Computed values

r2SCAN+rVV10 gives the etch step I(g) → I (on its neighbour Si), with the surface's Si-Si (the named bond) parted, and Si-H formed (the first reaction of I• near the Si-Si dimer bond of (*Si)2(*SiH)SiI) on Si(100) 2×1 with both atoms of every dimer bearing one H (lateral cell area of 1.18 nm²) (remark: the gas has taken charge in one state, which semilocal DFT tends to put too low; without the halogen atom's spin-orbit coupling) a zero-point energy change upon adsorption prior to reaction of 0 eV.
HSE06 predicts that Be on B's site next to Si on B's site in h-BN in P63/mmc (at the measured lattice, charge +1, spin 1/2, about C1 symmetry, nucleus: N with 3 B at 1.43 to 1.46 Å, 2.44 Å from the atom with the most spin) has a nitrogen-14 hyperfine interaction tensor eigenvalue closest to zero of -0.46 MHz, an intermediate-magnitude principal value of the ¹⁴N hyperfine tensor of -0.96 MHz, a ¹⁴N hyperfine A-tensor eigenvalue with the largest absolute value of 7.06 MHz and a core polarisation term of the ¹⁴N isotropic HFCC of -2.72 MHz.
DD-PBE0 on HSE06 geometries gives the Zr-Zr pair (Zr<sub>Al</sub>–Zr<sub>Al</sub>) in alpha-Al<sub>2</sub>O<sub>3</sub> in R-3c (charge +1, spin 1/2, about D3 symmetry, nucleus: O with 3 Al at 1.85 to 2.00 Å and 1 Zr at 2.02 Å, 2.02 Å from the atom with the most spin, mean of 6 alike) an isotropic part of the ¹⁷O hyperfine tensor of -2.13 MHz, an A<sub>dip</sub>(¹⁷O) (A∥ = A<sub>iso</sub> + 2A_dip) of -2.02 MHz and a ∫(ρ↑ − ρ↓) dV over the atom's Voronoi cell of 0.017 electrons.
r2SCAN predicts that C migration by the interstitial mechanism in Ta4N3 in I4/mmm (on the way C takes a site of N and pushes that atom out, at the highest saddle for diffusion within the (001) plane, C next to 5 Ta, host N displaced off the lattice sites) has a d<sub>min</sub>(C-Ta) of 1.93 Å, a separation between C and the nearest non-vacant Ta site of the ideal lattice of 1.42 Å, a C displacement from the center of the nearest N vacancy of 1.6 Å and a C jump distance of 3.06 Å.
binary-encounter-Bethe (BEB) theory on G0W0 levels//ωB97X-D3(BJ) predicts that gaseous Hf(OH) (name: hydroxohafnium) (remark: not checked against measurements) has a σ<sub>ion</sub> (total, electron impact, 8 eV) of 1.01 Å², a σ<sub>ion</sub> (total, electron impact, 10 eV) of 2.42 Å², a σ<sub>ion</sub> (total, electron impact, 12 eV) of 3.52 Å², a σ<sub>ion</sub> (total, electron impact, 15 eV) of 4.96 Å², a σ<sub>ion</sub> (total, electron impact, 20 eV) of 6.63 Å² and a σ<sub>ion</sub> (total, electron impact, 30 eV) of 8.25 Å².
r2SCAN+rVV10//rev-vdW-DF2 gives the reaction Rh(C2H4)2(acac)* → Rh(C2H4)(acac)* + C2H4* on Rh(111) precovered with 5.7 NH per nm² (1.57 nm² cell, acac: acetylacetonate) (remark: the same calculation in rev-vdW-DF2 missed its lab check on clean surfaces' barriers; the barrier may be far too high, as the path may not begin at the reactant's lowest pose; DFT didn't follow the whole path; the slab's lower magnetic state isn't used; it binds differently on the clean surface; the clean surface's value is doubtful) a ΔΔE_TS (covered − clean, each vs. gas phase) of 2.16 eV.
LAK on r2SCAN geometries gives an In atom (bonded to 6 O at 2.09 to 2.24 Å) in amorphous In-Ga oxide (In:Ga = 3:1) (defect-free, quenched sample 8) (remark: such values missed their lab check, which had only other elements; a learned potential made the glass) a ¹¹⁵In quadrupolar coupling constant C_Q of -159 MHz.
r2SCAN predicts that the Cl-Mg pair (Cl<sub>O</sub>–Mg<sub>Zr</sub>) in monoclinic ZrO<sub>2</sub> in P2<sub>1</sub>/c (charge +3, on the O site with 3 Zr at 2.05 to 2.16 Å, atom: Cl with 2 O at 1.64 to 1.65 Å, 1 Mg at 2.44 Å and 4 Zr at 2.82 to 3.16 Å, part of the defect) has a ground-state Bader charge of Cl of 0.84 e.
CCSD(T)//ωB97X-D3(BJ) predicts that the gas-phase dissociative ionization e⁻ + BMe2(dmp) → BMe(dmp) + CH3⁺ + 2 e⁻ (dmp: 3-dimethylaminopropyl) (remark: not checked against measurements) has a thermodynamic energy threshold E<sub>thr</sub> at 0 K of 13.86 eV.
r2SCAN with semicore states gives an O atom (bonded to 4 Zn at 1.95 to 2.06 Å) in amorphous In-Ga-Zn oxide (In:Ga:Zn = 1:3:6) (defect-free, quenched sample 6) (remark: such values missed their lab check; a learned potential made the glass) a ¹⁷O quadrupolar coupling constant C_Q of 2.55 MHz.
DD-PBE0 on HSE06 geometries gives the Si-vacancy pair (Si<sub>Hf</sub>–V<sub>O</sub>) in ordered Hf<sub>0.5</sub>Zr<sub>0.5</sub>O<sub>2</sub> in Pc (polar orthorhombic phase, Hf and Zr in alternate (001) planes, charge -1, spin 1/2, on the O site with 2 Hf and 1 Zr at a mean 2.11 Å, about C1 symmetry, nucleus: O with 1 Si at 1.72 Å and 2 Zr at 2.09 to 2.22 Å, 1.72 Å from the atom with the most spin) an isotropic part of the ¹⁷O hyperfine tensor of -6.25 MHz, an A<sub>dip</sub>(¹⁷O) (A∥ = A<sub>iso</sub> + 2A_dip) of -4.12 MHz, an eQV_zz/h at the ¹⁷O nucleus of -3.43 MHz and a ∫(ρ↑ − ρ↓) dV over the atom's Voronoi cell of 0.043 electrons.
r2SCAN predicts that an O atom (bonded to 2 In and 3 Zn; 3.85 Å from the defect) at an O vacancy holding one H (charge +1; as H on metal; the missing O was bonded to 2 In and 2 Zn; nearest metals Zn at 1.9 Å, In at 2.2 Å, In at 2.4 Å, Zn at 2.7 Å and Zn at 3.6 Å) in a-In-Zn-O (cation ratio In:Zn = 1:5) (remark: such values missed their lab check; a learned potential made the glass) has a ¹⁷O quadrupolar coupling constant C_Q of -1.05 MHz and an EFG asymmetry parameter η of 0.85.